Simulation summary

compound; symmetry; case; theory; remark; result
orthorhombic BiRhCa; Pnma, #62; (110) slab, slab thickness = 7.9 Å; HSE; doubtful: it includes the strain energy of another functional's geometry; surface energy 1.00 J/m2
tetragonal Ga2Nb5Sb; I4/mcm, #140; neutral niobium vacancy (V_Nb) (11-fold site), 32-atom supercell, referenced to the pure elements; r2SCAN+SOC; doubtful: it includes the strain energy of another functional's geometry; formation energy 2.83 eV
orthorhombic UPO4Cl; Cmcm, #63; (001) slab, slab thickness = 7.0 Å; HSE; doubtful: it includes the strain energy of another functional's geometry; surface energy 0.36 J/m2
monoclinic lithium chromium pyrophosphate (LiCrP2O7); P21, #4; -; SOGGA; -; largest spin moment on one atom 2.782 μB
FeNiZn2; P4mm; neutral Ni-on-Zn antisite (next to 4 Fe and 8 Zn), 32-atom cell, from the pure elements; BEEF-vdW; doubtful: it includes the strain energy of another functional's geometry; formation energy -0.57 eV
monoclinic Ni5Fe3Mn2; P2/m, #10; neutral antisite manganese on the nickel sublattice (Mn_Ni) (site 3 of 3), 30-atom supercell, referenced to the pure elements; GGA-PBEsol; doubtful; formation energy -0.34 eV
Zr4TaN4; I4/m; (001) surface, 9.2 Å film; r2SCAN+SOC; -; density of states within about 0.2 eV of the Fermi level 0.319 states/eV per atom
tetragonal In3HfSc2; P4/mmm, #123; (101) slab, slab thickness = 6.1 Å; r2SCAN+D3(BJ)-ATM; -; calculated band gap 0.00 eV
monoclinic Hf5SSe9; Cm, #8; sheet, 1 ML; r2SCAN+D3(BJ); -; formation energy -1.51 eV/atom
monoclinic MoNbS2Se2; C2/m, #12; sheet, 1 ML; r2SCAN+D3(BJ); -; formation energy -0.92 eV/atom
hexagonal Ir6WNb; P-6m2, #187; neutral iridium vacancy (V_Ir) (site 1 of 2), 24-atom supercell, referenced to the pure elements; PET-MAD-S 1.6 (machine-learned potential); -; formation energy 2.60 eV
orthorhombic GaIn3N2As2; Cmm2, #35; neutral nitrogen vacancy (V_N), 32-atom supercell, referenced to the pure elements; r2SCAN+SOC; doubtful: it includes the strain energy of another functional's geometry; formation energy 0.39 eV